DFT results

HSE06 on r²SCAN geometries gives a Ga atom (bonded to 4 O; 3.10 Å from the defect) at an O vacancy holding two H (charge +2; as one H on metal and a hydroxyl; the missing O was bonded to 2 Ga and 1 Zn; nearest metals Zn at 1.7 Å, Ga at 1.8 Å, Ga at 3.1 Å, Ga at 3.3 Å and Ga at 3.3 Å) in amorphous oxide of Ga and Zn in the atomic ratio 2:1 (remark: such values missed their lab check; a learned potential made the glass; includes a lasting rearrangement of the glass) a nuclear quadrupole coupling constant C_Q of ⁷¹Ga of 19.5 MHz.
r²SCAN gives a Ga atom (bonded to 4 O; 3.17 Å from the defect) at interstitial H (charge +1; as a hydroxyl; nearest metals Zn at 2.2 Å, Zn at 2.5 Å, Ga at 2.7 Å, Zn at 2.7 Å and Ga at 2.8 Å) in amorphous Ga-Zn oxide (Ga:Zn = 1:1) (remark: such values missed their lab check; a learned potential made the glass; includes a lasting rearrangement of the glass) a nuclear quadrupole coupling constant C_Q of ⁷¹Ga of -26.7 MHz and a quadrupole asymmetry parameter η of 0.46.
r²SCAN gives a Ga atom (with a share of the trapped electrons; neighbours O at 1.87, 1.89 and 1.96 Å; nearest metal Ga at 2.49 Å; 1.41 Å from the defect) at an O vacancy (charge 0; the missing O was bonded to 2 Ga; nearest metals Ga at 1.4 Å, Ga at 1.6 Å, Ga at 2.7 Å, Ga at 3.6 Å and Ga at 3.6 Å) in a-Ga2O3 (remark: such values missed their lab check; a learned potential made the glass) a nuclear quadrupole coupling constant C_Q of ⁷¹Ga of 24.2 MHz and a quadrupole asymmetry parameter η of 0.59.
HSE06 on r²SCAN geometries predicts that a Ga atom (bonded to 4 O; 3.56 Å from the defect) at an O vacancy with one H 3.0 Å away (charge -1; as H on metal; the missing O was bonded to 3 Ga; the metals nearest to the vacant site are Ga at 1.4 Å, Ga at 1.7 Å, Ga at 2.2 Å, Ga at 3.5 Å and Ga at 3.5 Å) in amorphous oxide of In and Ga in the atomic ratio 1:5 (remark: such values missed their lab check; a learned potential made the glass; metals trap two of the electrons, and in HSE06 such forms are almost never as stable as charge +1; includes a lasting rearrangement of the glass; the sign means little, as η is near 1) has a nuclear quadrupole coupling constant C_Q of ⁷¹Ga of 13.9 MHz.
LAK on r²SCAN geometries predicts that a Ga atom (neighbours O at 1.83, 1.83 and 1.84 Å; H at 1.60 Å; nearest metal Ga at 3.10 Å; 1.6 Å from the defect) at an O vacancy holding one H (charge +1; as H on metal; the missing O was bonded to 1 In and 2 Ga; nearest metals Ga at 1.7 Å, In at 2.0 Å, Ga at 2.6 Å, Ga at 3.3 Å and In at 3.4 Å) in amorphous oxide of In and Ga in the atomic ratio 1:2 (remark: such values missed their lab check; a learned potential made the glass) has a nuclear quadrupole coupling constant C_Q of ⁷¹Ga of -9.7 MHz and a quadrupole asymmetry parameter η of 0.47.
LAK on r²SCAN geometries gives a Ga atom (bonded to 4 O; 3.04 Å from the defect) at interstitial H (charge -1; as H on metal; nearest metals In at 1.8 Å, Ga at 2.5 Å, Ga at 2.8 Å, Ga at 2.9 Å and Ga at 3.0 Å) in amorphous oxide of In and Ga in the atomic ratio 2:1 (remark: such values missed their lab check; a learned potential made the glass; usually not the lowest form at this charge; includes a lasting rearrangement of the glass) a nuclear quadrupole coupling constant C_Q of ⁷¹Ga of 22.5 MHz.
r²SCAN predicts that a Ga atom (bonded to 4 O at 1.82 to 1.89 Å) (the lower in coupling of 2 such) in amorphous oxide of Ga and Zn in the atomic ratio 5:1 (no defects, quench #7) (remark: such values missed their lab check; a learned potential made the glass) has a nuclear quadrupole coupling constant C_Q of ⁷¹Ga of 7.8 MHz and a quadrupole asymmetry parameter η of 0.69.
r²SCAN gives a Ga atom (bonded to 4 O; 3.55 Å from the defect) at an O vacancy holding one H (charge +1; as H on metal; the missing O was bonded to 2 In and 2 Ga; nearest metals Ga at 1.9 Å, In at 2.3 Å, Ga at 2.5 Å, In at 2.8 Å and Ga at 3.6 Å) in amorphous mixed oxide of indium, gallium and zinc in the atomic proportions 2:3:1 (remark: such values missed their lab check; a learned potential made the glass) a nuclear quadrupole coupling constant C_Q of ⁷¹Ga of -17.5 MHz and a quadrupole asymmetry parameter η of 0.69.
r²SCAN predicts that a Ga atom (with a share of the trapped electrons; neighbours O at 1.85, 1.90 and 1.91 Å; nearest metal Ga at 2.38 Å; 1.56 Å from the defect) at an O vacancy holding one H (charge -1; as H on metal; the missing O was bonded to 2 In and 2 Ga; nearest metals Ga at 1.6 Å, Ga at 1.7 Å, In at 2.5 Å, In at 2.9 Å and In at 3.5 Å) in amorphous mixed oxide of indium, gallium and zinc in the atomic proportions 3:2:1 (remark: such values missed their lab check; a learned potential made the glass; metals trap two of the electrons, and in HSE06 such forms are almost never as stable as charge +1; includes a lasting rearrangement of the glass) has a nuclear quadrupole coupling constant C_Q of ⁷¹Ga of 20.9 MHz and a quadrupole asymmetry parameter η of 0.52.